Simulation summary

| crystal | symmetry | system | functional | remark | result |
|---|---|---|---|---|---|
| a single Mn adatom on bare InP(110) | - | - | rev-vdW-DF2 | the same calculation in r2SCAN+rVV10 missed its lab check on metal adatoms; the adatom is metastable, as it's lower once it enters or rearranges the surface | adsorption energy from the free atom (negative if bound) -2.366 eV |
| solid Mg(C8H20N2)(hfac)2 (C8H20N2 has SMILES CCN(CC)CCN(C)C) | - | disordered molecular crystal modeled as ordered, space group P21/c, 4 formula units in the primitive cell | r2SCAN+rVV10//rev-vdW-DF2 | the same calculation in rev-vdW-DF2 missed its lab check on differences between like compounds; melting and decomposition are ignored | log10 of the vapor pressure in Pa (25 °C) -5.1; log10 of the vapor pressure in Pa (50 °C) -3.3; log10 of the vapor pressure in Pa (100 °C) -0.4; log10 of the vapor pressure in Pa (150 °C) 1.8; sublimation temperature at a vapor pressure of 1 Torr 431 K |
| single Re atom on bicrystalline freestanding monolayer h-BN, 21.8° tilt boundary, 5-7 ring structure with N-N bonds | - | at its adsorption site for approach from above, sheet supercell of 96 atoms | HSE06+rVV10 on r2SCAN+rVV10 geometries | the cell has a second, opposite boundary | highest filled level relative to the vacuum (on the atom's side) -4.81 eV; lowest empty level relative to the vacuum (on the atom's side) -2.17 eV |
| La in place of Hf at the (1̄11) twin boundary in m-HfO₂ | - | substituting for Hf 1.8 Å from the boundary plane, charge state -1, 1 solute per 1.32 nm² | r2SCAN meta-GGA | not checked against measurements; no finite-size charge correction; the two grains differ in potential | segregation energy from a substitutional site in bulk HfO2 (negative if bound) -0.67 eV |
| perovskite CaTiO3 with 1 Ce for Ti in 8 formula units | - | stress-free, space group P1, pseudocubic axes a ≤ b ≤ c | DFT-LDA | the same calculation in r2SCAN+rVV10 missed its lab check; the cell is polar, so this may be a frozen ferroelectric's response | soft-mode frequency along a 118 cm-1; soft-mode frequency along b 109 cm-1; soft-mode frequency along c 118 cm-1; soft-mode share of the ionic permittivity along a 0.11; soft-mode share of the ionic permittivity along b 0.19; soft-mode share of the ionic permittivity along c 0.18 |
| otherwise clean Ge(001)-2×1 with in-plane strain ε∥ = −3.0% | - | reaction PH2* → PH* + H* (decomposition of an adsorbed fragment; the group's H moves to a surface Ge atom that is two bonds from its site, and its P atom bonds to a surface Ge atom that is two bonds from its site) at the two atoms of one dimer (Ge-PH2 and Ge-H), periodic surface cell, 2.41 nm² | transition-state theory on HSE06-D3(BJ)//r2SCAN+rVV10 | r2SCAN+rVV10 missed its lab check on barriers; its electronic state is in doubt; may be too high, as neighbouring dimers tilt alike at a saddle | log10 of the rate constant of crossing the barrier in s⁻¹ (300 °C) -0.2; log10 of the rate constant of crossing the barrier in s⁻¹ (400 °C) 1.8; log10 of the rate constant of crossing the barrier in s⁻¹ (500 °C) 3.3 |
| gaseous GaBr3(thf) | - | name: tribromo(tetrahydrofuran)gallium | binary-encounter-Bethe (BEB) theory on Hartree-Fock orbitals with an ωB97M-V threshold | this method missed its lab check | peak total electron-impact ionization cross section 24.6 Å² |
| barium-doped HfO₂, antipolar orthorhombic phase (Pbca), 6.25% of cation sites doped, 3.12% of oxygen sites vacant as compensation | - | -2% biaxial strain relative to the polar phase's (111) plane, lowest-energy orientation for this phase, one Hf₃₀Ba₂O₆₂ SQS cell | HSE06 on r2SCAN+rVV10 geometries | not checked against measurements | highest filled level relative to the polar Pca21 film's (aligned at the anions) -0.12 eV; lowest empty level relative to the polar Pca21 film's (aligned at the anions) 0.16 eV |
| beta-Ga₂O₃ | C2/m | Li_Ga–Fe_Ga, charge -1, spin 2, on the Ga site with 4 O at a mean 1.84 Å and the Ga site with 6 O at a mean 2.00 Å, about C1 symmetry, nucleus: Ga with 6 O at 1.93 to 2.07 Å, 3.03 Å from the atom with the most spin | r2SCAN on HSE06 geometries | the isotropic part lacks core polarization; in a test radical the isotropic part was over 25% off the all-electron value | isotropic ⁶⁹Ga hyperfine coupling a 16.2 MHz; axial ⁶⁹Ga hyperfine coupling b (A∥ = a + 2b) 1.52 MHz |
| 4H-SiC | P6₃mc | defect pair of a vanadium substitutional on Si and a B substitutional on Si, 4H polytype, charge -1, spin 1/2, on the hexagonal site of Si and the quasi-cubic site of Si, about C1 symmetry, nucleus: Si with 4 C at 1.87 to 1.90 Å, 3.2 Å from the atom with the most spin | DD-PBE0 on HSE06 geometries | the isotropic part lacks core polarization | isotropic ²⁹Si hyperfine coupling a -28.6 MHz; axial ²⁹Si hyperfine coupling b (A∥ = a + 2b) -1.82 MHz |
| vacant Si site near the boundary between Si₄O₅N₂ and a Si(001) substrate | - | 7.7 Å on the Si side of interface 1, site bonded to 4 Si atoms | TASK | one site in one model; one charge is only metastable; a nearby site is lower; a lower state of another sort isn't counted; the same calculation in HSE06 missed its lab check | transition level above valence band of Si (+2/+1) -0.46 eV |
| Si(111), with one H on each top Si atom | - | etch step (*Si)SiI3 + HI(g) → *SiH + SiI4(g) (HI breaking the last Si-Si back bond; once the site has reacted with 2 HI), 1.15 nm² cell | HSE06-D3(BJ)//r2SCAN+rVV10 with a ωB97M-V cluster correction | r2SCAN+rVV10 missed its lab check on barriers; a lower path may exist; may include the relief of strain in an etched pit; other bonds change too | reverse barrier (from the adsorbed products) 2.64 eV |
| thermal atomic layer deposition of NiSi on the Ni/Si-terminated NiSi(010) surface (axes b < a < c) using Ni(CH₂CHCH₂)₂ followed by SiH₄ | - | doses: 10 Pa for 2 s then 100 Pa for 10 s, with 5 s purges | a mean-field microkinetic model on optB88-vdW//rev-vdW-DF2 (worse than guessing on published processes) | this model missed its lab check; growth from the precursor alone may be false; the precursor already loosens a ligand as it lands; the model has no sink for the precursor's carbon, so any that stays limits growth; saturation is unsure, as dense layers rebuild the surface; unlimited, CVD-like growth from an endless supply of gas, off the film's composition, with solid C favoured | net Ni growth per cycle (200 °C) 3.7 atoms/nm²; net Si growth per cycle (200 °C) 7.3 atoms/nm²; net Ni growth per cycle (300 °C) 24 atoms/nm²; net Si growth per cycle (300 °C) 48 atoms/nm²; net Ni growth per cycle (400 °C) 5200 atoms/nm²; net Si growth per cycle (400 °C) 10000 atoms/nm² |
| a-Ga-Zn-O (cation ratio Ga:Zn = 5:1) | - | O atom (bonded to 2 Ga and 2 Zn at 1.82 to 2.29 Å), defect-free, melt-quenched sample 3 | HSE06 on r2SCAN geometries | such values missed their lab check; a learned potential made the glass; the sign means little, as η is near 1 | quadrupole coupling C_Q of ¹⁷O -3.49 MHz |
| α-cristobalite SiO₂(101) slab terminated by 2.4 Me3SiO and 2.4 OH groups per nm² of surface | - | intact adsorbed TiF4, coverage 0.61 × 10¹⁴ cm⁻² | r2SCAN on r2SCAN+rVV10 geometries | one of several forms of this termination | shift of the vacuum level by the adsorbate (relative to the adsorbate-free surface) 0.34 eV |
| amorphous oxide with a metal composition of In:Ga:Zn = 4:2:3 | - | In atom (bonded to 5 O; 3.47 Å from the defect) at an O vacancy (charge +2; the missing O was bonded to 1 In, 1 Ga and 1 Zn; nearest metals In at 2.3 Å, Zn at 2.7 Å, Zn at 2.7 Å, Ga at 3.2 Å and Ga at 3.4 Å) | r2SCAN meta-GGA | such values missed their lab check, which had only other elements; a learned potential made the glass; includes a lasting rearrangement of the glass; the sign means little, as η is near 1 | quadrupole coupling C_Q of ¹¹⁵In 194 MHz; field-gradient asymmetry η 0.92 |